At the PBEsol+SOC level, a carbon substitutional on nitrogen (7-fold site) in Li₄Sr₃Si₂N₆ (C2/m) (substituted fraction x = 1/18) shows a net spin magnetization integrated over the cell of 1 μB, a largest local spin magnetic moment μ_spin of 0.299 μB and a maximum absolute site-resolved orbital moment m_orb of 0.001 μB.
According to optB88-vdW, a (100) slab of Ca₂AlF₈ (thickness t ≈ 13 Å (ordered-cell indices), Ba substitution at the outermost Ca sites) has an E_vac − E_F of 6.35 eV.
At the HSE06 level, CuNiO₂ (I4₁22) shows a mean atomic volume of 10.3 Å³ per atom.
According to HSE06, Hg₄Zn₃Te₇ (Cm) has a calculated largest gap near E_F of 0.509 eV and a calculated energy separation between the highest filled and lowest empty states of 0.509 eV.
At the mBEEF level, a neutral calcium antisite on the yttrium site in CaYAgCu (F-43m) (supercell size: 32 atoms, reference: pure elements) (remark: doubtful: it includes the strain energy of another functional's geometry) shows an E_f of 0.18 eV.
According to SevenNet-l3i5 (machine-learned potential), an indium substitutional on magnesium in MgAg₂TeSe₄ (Imma) (substituted fraction x = 1/4) has a substitution energy of 1.09 eV.
According to RS-DDH, a bismuth substitutional on tellurium in K₂TeBr₄I₂ (I4/m) (substituted fraction x = 1/4) has a calculated largest gap near E_F of 2.105 eV, a net spin magnetization integrated over the cell of 1 μB and a largest local spin magnetic moment μ_spin of 0.132 μB.
At the LDA level, IrPt₃Ni₃ (R-3) shows an average DOS within approximately ±0.4 eV of the Fermi level of 1.646 states/eV per atom, a spin polarization around the Fermi energy of -16.02 % and a largest local spin magnetic moment μ_spin of 0.432 μB.
According to MS-B86bl, Hf substituting for Au in Au3Cu (Pm-3m) (16.7% Hf) has an average DOS within approximately ±0.4 eV of the Fermi level of 0.509 states/eV per atom.
According to WC, Sc₄AgIn₂Ga (R-3m) has an average DOS within approximately ±0.2 eV of the Fermi level of 0.906 states/eV per atom.
According to PET-OMat-S (machine-learned potential), Ru₄GeSi₃ (P4/mmm) has a mean atomic volume of 13.0 Å³ per atom.
According to r²SCAN, Au₆AgIn₃ (P2₁/m) has a bulk elastic modulus of 81 GPa.